DFT results

Task: estimate the r2SCAN meta-GGA result for tetragonal La2MgIr3Sn4 in P-4m2.
Answer: reflectance at 450 nm 39 %, reflectance at 550 nm 44 %, reflectance at 633 nm 45 % and reflectance at 650 nm 46 %

Q: What does r2SCAN+rVV10 give for cubic AgTe2 in Pa-3?
A: The reflectance at 450 nm is 35 %, the reflectance at 550 nm is 44 %, the reflectance at 633 nm is 38 % and the reflectance at 650 nm is 37 %.

Q: What does r2SCAN meta-GGA give for Mg2Ir3Sn in P-3m1?
A: The reflectance at 450 nm is 49 %, the reflectance at 550 nm is 51 %, the reflectance at 633 nm is 52 % and the reflectance at 650 nm is 52 %.

Q: What does r2SCAN meta-GGA give for La3Rh7Ge2 in R-3m?
A: The reflectance at 450 nm is 54 %, the reflectance at 550 nm is 58 %, the reflectance at 633 nm is 63 % and the reflectance at 650 nm is 64 %.

Task: estimate the r2SCAN meta-GGA result for MgRhSb in Pnma.
Answer: reflectance at 450 nm 41 %, reflectance at 550 nm 42 %, reflectance at 633 nm 40 % and reflectance at 650 nm 41 %

Q: What does r2SCAN meta-GGA give for MgZrPd2Bi2 in I-42d?
A: The reflectance at 450 nm is 49 %, the reflectance at 550 nm is 49 %, the reflectance at 633 nm is 49 % and the reflectance at 650 nm is 49 %.

Q: What does r2SCAN+rVV10 give for NbTe2 in Fmm2?
A: The reflectance at 450 nm is 36 %, the reflectance at 550 nm is 40 %, the reflectance at 633 nm is 36 % and the reflectance at 650 nm is 35 %.

Task: estimate the r2SCAN+rVV10 result for rhombohedral Th2Ga2Te in R-3m.
Answer: reflectance at 450 nm 42 %, reflectance at 550 nm 44 %, reflectance at 633 nm 48 % and reflectance at 650 nm 50 %

Q: What does r2SCAN meta-GGA give for tetragonal MnNi4 in I4/m?
A: The reflectance at 450 nm is 60 %, the reflectance at 550 nm is 63 %, the reflectance at 633 nm is 66 % and the reflectance at 650 nm is 66 %.

Task: estimate the r2SCAN meta-GGA result for rhombohedral SrAg3S3 in R-3.
Answer: reflectance at 450 nm 17 %, reflectance at 550 nm 12 %, reflectance at 633 nm 8 % and reflectance at 650 nm 8 %

Task: estimate the r2SCAN+rVV10 result for monoclinic Ba5GeBr5 in C2/m.
Answer: reflectance at 450 nm 12 %, reflectance at 550 nm 15 %, reflectance at 633 nm 17 % and reflectance at 650 nm 17 %

Task: estimate the r2SCAN meta-GGA result for hexagonal CaHgSn in P6_3/mmc.
Answer: reflectance at 450 nm 50 %, reflectance at 550 nm 66 %, reflectance at 633 nm 66 % and reflectance at 650 nm 65 %

Task: estimate the r2SCAN+rVV10 result for hexagonal Zr3Se4 in P6_3/m.
Answer: reflectance at 450 nm 28 %, reflectance at 550 nm 28 %, reflectance at 633 nm 28 % and reflectance at 650 nm 29 %

Task: estimate the r2SCAN+rVV10 result for monoclinic La3NSe2 in C2/c.
Answer: reflectance at 450 nm 20 %, reflectance at 550 nm 12 %, reflectance at 633 nm 10 % and reflectance at 650 nm 12 %

Q: What does r2SCAN meta-GGA give for Sr3Ag3Au8 in Immm?
A: The reflectance at 450 nm is 47 %, the reflectance at 550 nm is 58 %, the reflectance at 633 nm is 68 % and the reflectance at 650 nm is 68 %.

Q: What does r2SCAN meta-GGA give for MgZr2Zn3 in P4/mmm?
A: The reflectance at 450 nm is 50 %, the reflectance at 550 nm is 49 %, the reflectance at 633 nm is 51 % and the reflectance at 650 nm is 51 %.

Q: What does r2SCAN meta-GGA give for orthorhombic Cu4AgZn2 in Immm?
A: The reflectance at 450 nm is 55 %, the reflectance at 550 nm is 69 %, the reflectance at 633 nm is 78 % and the reflectance at 650 nm is 80 %.

Task: estimate the r2SCAN meta-GGA result for rhombohedral Zr2SnN in R-3m.
Answer: reflectance at 450 nm 49 %, reflectance at 550 nm 50 %, reflectance at 633 nm 52 % and reflectance at 650 nm 55 %

Q: What does r2SCAN meta-GGA give for tetragonal FePd8 in I4/mmm?
A: The reflectance at 450 nm is 67 %, the reflectance at 550 nm is 71 %, the reflectance at 633 nm is 73 % and the reflectance at 650 nm is 74 %.

Q: What does r2SCAN meta-GGA give for rhombohedral Zr2IrAl3 in R-3m?
A: The reflectance at 450 nm is 49 %, the reflectance at 550 nm is 57 %, the reflectance at 633 nm is 61 % and the reflectance at 650 nm is 60 %.

Q: What does r2SCAN meta-GGA give for rhombohedral Ba2NiRhGa6 in R-3m?
A: The reflectance at 450 nm is 56 %, the reflectance at 550 nm is 56 %, the reflectance at 633 nm is 58 % and the reflectance at 650 nm is 57 %.

Task: estimate the r2SCAN meta-GGA result for SrCaAg2 in P4/mmm.
Answer: reflectance at 450 nm 49 %, reflectance at 550 nm 52 %, reflectance at 633 nm 47 % and reflectance at 650 nm 46 %

Task: estimate the r2SCAN meta-GGA result for tetragonal HfCu2Ga2 in P4/nmm.
Answer: reflectance at 450 nm 46 %, reflectance at 550 nm 48 %, reflectance at 633 nm 49 % and reflectance at 650 nm 49 %

Task: estimate the r2SCAN meta-GGA result for ThCr2Ge2 in I4/mmm.
Answer: reflectance at 450 nm 54 %, reflectance at 550 nm 49 %, reflectance at 633 nm 51 % and reflectance at 650 nm 50 %

Q: What does r2SCAN meta-GGA give for HfNi2Ir in P4/mmm?
A: The reflectance at 450 nm is 63 %, the reflectance at 550 nm is 59 %, the reflectance at 633 nm is 56 % and the reflectance at 650 nm is 56 %.

Task: estimate the r2SCAN+rVV10 result for tetragonal Ba2Au4SnSb3 in P-4m2.
Answer: reflectance at 450 nm 49 %, reflectance at 550 nm 50 %, reflectance at 633 nm 47 % and reflectance at 650 nm 47 %

Task: estimate the r2SCAN meta-GGA result for Sr2Zn3Ga2 in C2/m.
Answer: reflectance at 450 nm 48 %, reflectance at 550 nm 49 %, reflectance at 633 nm 59 % and reflectance at 650 nm 59 %

Task: estimate the r2SCAN meta-GGA result for BaCu4Ga2 in I4/mcm.
Answer: reflectance at 450 nm 47 %, reflectance at 550 nm 46 %, reflectance at 633 nm 53 % and reflectance at 650 nm 56 %

Task: estimate the r2SCAN meta-GGA result for hexagonal C40 TiSi2.
Answer: reflectance at 450 nm 42 %, reflectance at 550 nm 44 %, reflectance at 633 nm 50 % and reflectance at 650 nm 51 %

Q: What does r2SCAN+rVV10 give for antiperovskite Sr3SnO in Pm-3m?
A: The reflectance at 450 nm is 37 %, the reflectance at 550 nm is 34 %, the reflectance at 633 nm is 33 % and the reflectance at 650 nm is 33 %.

Task: estimate the r2SCAN meta-GGA result for trigonal Cu2GeS3 in P31m.
Answer: reflectance at 450 nm 29 %, reflectance at 550 nm 33 %, reflectance at 633 nm 32 % and reflectance at 650 nm 32 %

Q: What does r2SCAN meta-GGA give for orthorhombic PdAl3 in Pnma?
A: The reflectance at 450 nm is 62 %, the reflectance at 550 nm is 60 %, the reflectance at 633 nm is 58 % and the reflectance at 650 nm is 58 %.